Q: What does ωB97M-V//ωB97X-D3(BJ) give for gaseous P(OEt)3 (name: triethoxyphosphine) (remark: not checked against measurements)?
A: The vertical ionization energy is 8.95 eV and the adiabatic ionization energy is 7.89 eV.

Q: What does r2SCAN on r2SCAN+rVV10 geometries give for a surface Si atom (bonded to 4 O; 1.0 Å below the surface's top heavy atom; one of 7 alike) of (0001) surface of α-quartz (SiO2) with 9.7 geminal silanol groups per nm²?
A: The Bader charge of Si (ground state) is 3.22 e and the Bader charge of Si (with the core hole, counting its charge) is 3.48 e.

Task: estimate the HSE result for an O vacancy (charge +1; the missing O was bonded to 2 In and 1 Zn; nearest metals In at 2.0 Å, In at 2.1 Å, Zn at 2.1 Å, Ga at 2.9 Å and Zn at 3.4 Å) in a-InGaZnO4 cooled at a rate of 3 × 10¹² K/s (remark: not checked against measurements; a learned potential made the glass).
Answer: energy relative to the mean of the two neighbouring charge states (positive if this form is never stable) 0.33 eV

Task: estimate the r2SCAN (VASP) result for Te on Sb's site at the intrinsic stacking fault on (111) in InSb (F-43m) (charge +1) (remark: not checked against measurements; uncertain by about 0.005 eV from the potential step across the fault).
Answer: segregation energy (on the site nearest the fault plane, negative if bound, from the side of the polar fault on which the guest's energy is lower) -0.023 eV

Task: estimate the r²SCAN result for a Zn atom (bonded to 4 O; 3.81 Å from the defect) at an O vacancy holding two H (charge 0; as two H on metals; the missing O was bonded to 2 In and 1 Zn; nearest metals In at 2.0 Å, Zn at 2.3 Å, In at 2.4 Å, Ga at 2.8 Å and Ga at 3.4 Å) in amorphous In-Ga-Zn oxide (In:Ga:Zn = 3:2:1) (remark: such values missed their lab check; a learned potential made the glass).
Answer: quadrupole coupling C_Q of ⁶⁷Zn 33.4 MHz and field-gradient asymmetry η 0.48

Task: estimate the scalar-relativistic Hartree-Fock result for the cobalt–bismuth neutral-atom pair in isolation (for the lowest-energy unrestricted determinant found) (remark: unlike r2SCAN's).
Answer: net number of unpaired spins (1 Å apart) 0.00, net number of unpaired spins (1.3 Å apart) 4, net number of unpaired spins (1.4 Å apart) 4, net number of unpaired spins (1.6 Å apart) 4 and net number of unpaired spins (2.2 Å apart) 2

Q: What does CCSD(T)//ωB97X-D3(BJ) give for gaseous Nb(OH)2 (name: dihydroxoniobium) (remark: not checked against measurements; spin-contaminated)?
A: The vertical electron affinity is 0.45 eV, the adiabatic electron affinity is 0.49 eV and the anion vertical detachment energy is 0.48 eV.

Q: What does r2SCAN+rVV10 give for wurtzite AlN doped with 16.7% La on the cation sites ((0001) film, biaxial strain ε = +2%, one quasi-random cation arrangement in an Al40La8N48 cell)?
A: The mean Bader charge of Al is 2.48 e, the mean Bader charge of La is 1.82 e and the mean Bader charge of N is -2.37 e.

Q: What does transition-state theory on optB88-vdW//r2SCAN+rVV10 give for the reaction [C5H14NSi]* + GaMe3 → Me* + [C5H14NSi]GaMe2* (GaMe3 = trimethylgallium) at a full inhibitor layer of (dimethylamino)trimethylsilane (bound by SiMe3(NMe2) → SiC5H14N* + ½ H2; 2.0 per nm²) on pristine Mo(110) (1.54 nm² surface unit cell, gas-phase pressure of 10 Pa) (remark: not checked against measurements; from a constrained structure, not a true saddle; with estimated vibrations)?
A: The log10 of the rate constant of the reaction from the adsorbed state in s⁻¹ (250 °C) is 4.6.

Task: estimate the r2SCAN+rVV10 result for MgCp2 adsorbed on β-Si3N4(0001) with 6.0 F and 6.0 NH per nm² (associative (non-dissociative) adsorption at 0.67 nm⁻²).
Answer: shortest nonbonded distance from adsorbate H to surface H 2.01 Å and largest change in Mg-C bond length on adsorption 0.027 Å

Task: estimate the r²SCAN result for AsMgPt5 (#123) (r2SCAN-optimized geometry).
Answer: mean Fermi velocity 6.28 ×10⁵ m/s

Task: estimate the ωB97M-V//ωB97X-D3(BJ) result for the gas-phase dissociative electron attachment e⁻ + GaH(NMe2)2 → Ga(NMe2)2⁻ + H (remark: not checked against measurements).
Answer: thermochemical threshold energy at 0 K 1.81 eV